DFT results

Fe2AsI (P4mm), ultrathin sheet, 1 layer / LDA / density of states within about 0.2 eV of the Fermi energy: 0.590 states/eV per atom / spin polarization around the Fermi energy: -18.82 % / max. atomic spin moment m_s: 2.656 Bohr magnetons
c-boron nitride(110) surface, 3.8 Å film / PBEsol / theoretical energy band gap: 0.40 eV [observed: bulk BN (cubic, F-43m): band gap = 6.0 eV (uncertainty 0.5 eV, X-ray emission spectra)]
Li4Ag2BiSb (P-4m2) / PBEsol / theoretical energy band gap: 0.00 eV
CsLuS2 (R-3m) / PET-OMat-S (machine-learned potential) / volume: 28.1 A^3/atom
CsAg4Se3 (P4/mmm), N substituting for Se (4-fold site), 1 in 12 / LDA / energy of substitution: 3.56 eV
KAsF6 (R-3), (11-20) surface, 7.4 Å film / r2SCAN / ionization potential: 10.13 eV
SnGe (F-43m) / RPBE (remark: doubtful: it includes the strain energy of another functional's geometry) / ΔH_f: 0.03 eV per atom
Li4MgHg2Ge(11-20) surface (R3m), 6.8 Å film / PBEsol / WF: 3.81 eV